DFT results

formula, symmetry, case, functional, result
CuMn2Se4, "Fd-3m, no. 227", "neutral Se-on-Cu antisite, relative to the pure elements, supercell of 28 atoms", PBEsol, formation energy 1.9 eV
KH3O2, "P2_1/c, no. 14", "Cs dopant on a K site, 1 out of 8", r²SCAN, lattice constant a 5.867 Å; lattice constant b 5.828 Å; lattice constant c 7.953 Å; mean distance from the doped site to its 18 nearest neighbours 3.062 Å; change in volume per atom 4.091 %